Calculated properties

When the reaction O-H* + MoF6 → O-MoF5* + HF at a full inhibitor layer of ethanol (bound by EtOH + OH* → C2H5O* + H2O; 5.4 per nm²) on amorphous Al2O3 with 7.2 OH per nm² (1.11 nm² cell) is calculated with HSE06-D3(BJ)//r2SCAN+rVV10 (remark: not checked against measurements; from a constrained structure, not a true saddle; one patch of a glass that a learned potential made; the slab has a lower form), the inhibitor-induced shift in transition-state energy (inhibited minus uninhibited surface, each at its best site) is 0.73 eV.
When the reaction Ru(tmm)(CO)3 → Ru(tmm)(CO)2* + CO (Ru(tmm)(CO)3 = tricarbonyl(trimethylenemethane)ruthenium) at a full inhibitor layer of acetic acid (bound by AcOH + OH* → C2H3O2* + H2O; 4.1 per nm²), less one molecule per cell, on amorphous MoO3 with 4.1 OH per nm² (a model of molybdenum's native oxide) (1.46 nm² cell) is calculated with optB88-vdW//r2SCAN+rVV10 (remark: not checked against measurements; a structure isn't fully relaxed; from a constrained structure, not a true saddle; one patch of a glass that a learned potential made; the reference layer relaxed to a lower form), the inhibitor-induced shift in transition-state energy (inhibited minus uninhibited surface, each at its best site) is 0.50 eV.